[DFT (LDA)] YSc3Ni4Bi4 (space group P-43m) (remark: doubtful: it includes the strain energy of another functional's geometry): enthalpy of mixing ΔH_mix from the F-43m end members YNiBi and ScNiBi = 12.53 meV atom⁻¹